| crystal | symmetry | functional | result |
|---|---|---|---|
| Cs4PoSe | P4/mmm | r²SCAN+rVV10 | electron DOS effective mass 0.33 m0; electron effective density of states (Nc) at 300 K 4.7e+18 cm^-3; splitting between the lowest and second-lowest conduction bands 0.64 eV; hole mass 3.2 m0; valence-band density-of-states effective mass 6.3 m0; effective valence band density of states (300 K) 4e+20 cm^-3 |
| C18H12N2O6 | P-1 | r²SCAN+rVV10 | electron DOS effective mass 8.6 m0; electron effective density of states (Nc) at 300 K 6.3e+20 cm^-3; splitting between the lowest and second-lowest conduction bands 0.00 eV; hole mass 4.8 m0; valence-band density-of-states effective mass 6.1 m0; effective valence band density of states (300 K) 3.8e+20 cm^-3 |
| GaBa3O4F | I4/mcm | DFT (r2SCAN) | electron DOS effective mass 2.0 m0; electron effective density of states (Nc) at 300 K 7.3e+19 cm^-3; splitting between the lowest and second-lowest conduction bands 0.23 eV; hole mass 4.8 m0; valence-band density-of-states effective mass 7.1 m0; effective valence band density of states (300 K) 4.8e+20 cm^-3 |
| K2TbDyTe4 | P2/m | r²SCAN+rVV10 | electron DOS effective mass 1.2 m0; electron effective density of states (Nc) at 300 K 3.5e+19 cm^-3; splitting between the lowest and second-lowest conduction bands 0.00 eV; hole mass 0.51 m0; valence-band density-of-states effective mass 0.99 m0; effective valence band density of states (300 K) 2.5e+19 cm^-3 |
| Cs6H2BrF3 | C2/m | r²SCAN+rVV10 | electron DOS effective mass 1.2 m0; electron effective density of states (Nc) at 300 K 3.2e+19 cm^-3; splitting between the lowest and second-lowest conduction bands 0.04 eV; hole mass 19 m0; valence-band density-of-states effective mass 16 m0; effective valence band density of states (300 K) 1.6e+21 cm^-3 |
| C16H8Cl2N2O2S2 | P-1 | r²SCAN+rVV10 | electron DOS effective mass 2.5 m0; electron effective density of states (Nc) at 300 K 1e+20 cm^-3; splitting between the lowest and second-lowest conduction bands 1.48 eV; hole mass 2.6 m0; valence-band density-of-states effective mass 3.6 m0; effective valence band density of states (300 K) 1.7e+20 cm^-3 |
| PmCe3Na4S8 | R-3m | DFT (r2SCAN) | electron DOS effective mass 1.2 m0; electron effective density of states (Nc) at 300 K 3.2e+19 cm^-3; energy of the next same-spin conduction band above the lowest conduction band 0.00 eV; separation between Ec↑ and Ec↓ 0.13 eV; valence-band density-of-states effective mass 24 m0; effective valence band density of states (300 K) 2.9e+21 cm^-3 |
| ZnBaS2 | Pnma | r²SCAN+rVV10 | electron DOS effective mass 0.48 m0; electron effective density of states (Nc) at 300 K 8.5e+18 cm^-3; splitting between the lowest and second-lowest conduction bands 0.38 eV; hole mass 0.72 m0; valence-band density-of-states effective mass 1.3 m0; effective valence band density of states (300 K) 3.8e+19 cm^-3 |